Simulation summary

According to RPBE, the (0001) surface plane of C40 WSi2 (d_slab = 11.0 Å) has a WF of 4.2 eV. Experiment gives WSi2 (I4/mmm) a work function of 4.62 eV.
At the DFT (LDA) level, the (11-20) surface of wurtzite BeSe (P63mc) (7.3 Å film) shows an E_vac − E_VBM of 6.4 eV.
According to DFT (PBEsol), ZrSiC2 (P63mc) has a formation energy of 0.0 eV/atom.
According to DFT (r2SCAN), the (100) surface of T′-La2CuO4 (I4/mmm) (5.9 Å film) (remark: doubtful: it includes the strain energy of another functional's geometry) has an E_surf of 1.1 J/m^2.
At the DFT (LDA) level, WMo3Se3S3Te2 (Pm) (remark: doubtful: it includes the strain energy of another functional's geometry) shows a formation energy of -0.7 eV/atom.
At the DFT (r2SCAN) level, the In(Sn) defect in a sheet of SnO2 (doped with 25% indium) shows a WF of 8.4 eV.
According to WC, the (110) surface plane of LiMg2Ag (Fm-3m) (d_slab = 4.7 Å) has a N(E) within ~0.2 eV of EF of 0.585 states/eV per atom.
At the vdW-DF-cx level, the Sn(Mo) defect (site 1 of 2) in TaMoN2 (P-3m1) (1 out of 8) shows a N(E) within ~0.4 eV of EF of 0.408 states/eV per atom.
At the DFT (r2SCAN) level, the B(N) defect (site 2 of 2) in Hf4CN3 (I4/mmm) (doped with 16.7% boron) shows a N(E) within ~0.4 eV of EF of 0.212 states/eV per atom.
According to rev-vdW-DF2, PbBi2Te4 (R3m) has an a-axis lattice constant of 4.469 Å, a lattice constant c of 42.37 Å, a density of 7.720 g/cm3, an average distance from each atom to its closest neighbor of 3.107 Å and an average interlayer distance d of 14.12 Å. Experimentally, PbBi2Te4 (trigonal, R-3m) has a density of 7.92 g/cm³.
According to DFT (PBE), a 2D slab of Sn8TeS3Se4 has an electron affinity of 3.3 eV.
At the DFT (r2SCAN) level, IrAgSi2 (Pmn21) shows a formation energy of -0.1 eV/atom.
According to DFT (PBEsol), the neutral Te(Se) defect in Zn2SeTe (P-4m2) (pure-element reservoirs, 32-atom supercell) has a defect formation energy of 0.5 eV.
According to SevenNet-l3i5 (machine-learned potential), Mo4FeCoB4 (P4/m) has a formation energy of -0.4 eV/atom.
At the revTPSS level, the (010) surface plane of MgCdZn2O4 (Amm2) (d_slab = 12.0 Å) (remark: doubtful: it includes the strain energy of another functional's geometry) shows an E_surf of 2.3 J/m^2.
According to DFT (PBEsol), the (11-20) surface plane of ScInAlN3 (P3m1) (d_slab = 4.7 Å) has a WF of 4.4 eV.
At the DFT (PBEsol) level, Pb3GeSn2 (Imm2) shows a mean atomic volume of 36 Å³/atom.
According to PW91, a film, in (111) orientation, of Mo (~13 Å thick, outermost Mo replaced by Au) has a N(E) within ~0.2 eV of EF of 0.707 states/eV per atom.
According to DFT (PBEsol), a film, in (11-20) orientation, of AuCd (~8 Å thick, outermost Cd replaced by In) has an average distance from each atom to its closest neighbor of 2.800 Å, a z_max − z_min of the atomic positions of 6.452 Å and a dNN between a substituted site and the rest of the film of 2.795 Å.
At the DFT (LDA) level, the Cu(Co) defect in CoPd2Ni (P4/mmm) (doped with 25% copper) shows a N(E) within ~0.4 eV of EF of 1.397 states/eV per atom, a spin polarization near EF of -59.39 %, a net magnetic moment of the simulation cell (spin only) of 11.14 μ_B and a highest spin moment of any atom of 1.976 μ_B.
At the SevenNet-l3i5 (machine-learned potential) level, the (110) surface plane of LiBeIrCu (F-43m) (d_slab = 7.8 Å) shows an E_surf of 1.3 J/m^2.
According to DFT (LDA), FeSi-type MnSi has a net spin moment of 0.5 Bohr magnetons per atom. When MnSi (P213) is measured, the saturation moment per atom is 0.2 μB (B20, spontaneous moment per Mn; helimagnetic in zero field).
At the DFT (PBEsol) level, the Nb(Hf) defect in HfSiO4 (I41/amd) (1 out of 6) shows a net magnetic moment of the simulation cell (spin only) of 0.999 μ_B and a highest spin moment of any atom of 0.757 μ_B.
According to DFT (r2SCAN), NiPS3 (C2/m) (remark: not the ground state) has a net spin moment of 0.4 Bohr magnetons per atom.